First-principles data

compound, symmetry, case, theory, remark, result
ZrFeRhGa, F-43m, 9 GPa, r2SCAN, without LO-TO splitting, highest Γ-point phonon frequency 252 1/cm
HfSn2S4Se2, P-3m1, -, HSE06+D3(BJ), without LO-TO splitting, highest Γ-point phonon frequency 355 1/cm
WAlSeS3, Amm2, -, SOGGA, -, Γ-point frequency of the computational cell's topmost phonon branch 440.6 1/cm
ScGa3Al2N6, P-4m2, -, PET-OMAD-S (machine-learned potential), -, modulus of rigidity (Hill average) 78.71 GPa; E_Hill 205.7 GPa; C11 331.3 GPa; C12 63.01 GPa; C13 140.4 GPa; C33 248.1 GPa